Computed values

According to hybrid DFT (HSE06), the (10-10) surface plane of GaAl2As3 (space group P63mc, No. 186) (3.5 Å film) has an ionization potential of 6.00 eV. According to MACE-MPA-0 (machine-learned potential), SmScGe (space group I4/mmm) has a bulk modulus of 59 GPa. According to N12, the (100) surface plane of W2B3 (space group Imm2, No. 44) (6.1 Å film) (remark: doubtful: it includes the strain energy of another functional's geometry) has a surface energy of 3.86 J/m2. At the HSEsol level, a neutral Si vacancy (next to 3 Ge, 2 Si and 5 W) in W3MoGe2Si6 (space group C2/m) (36-atom cell) shows a density of states within about 0.4 eV of the Fermi level of 0.256 states/eV per atom. At the DFT (LDA) level, the (100) surface plane of BaZnAlSi2 (space group I-4m2, No. 119) (8.9 Å film) shows a work function of 3.63 eV. According to DFT (LDA), a sheet of ZrF4 (space group Ccce) (1 layer) has an electron affinity of 4.58 eV. According to PET-MAD-S 1.6 (machine-learned potential), Ag2HgSiS3Se (space group Cm, No. 8) (remark: without LO-TO splitting) has a highest zone-center phonon of 490 cm-1. According to DFT (r2SCAN), the point defect Re_Ge in pyrite-type GeN2 (1 in 8) has a lattice constant a of 4.720 Å, a mean distance from the doped site to its 6 nearest neighbours of 2.071 Å and a change in volume per atom of 2.719 %.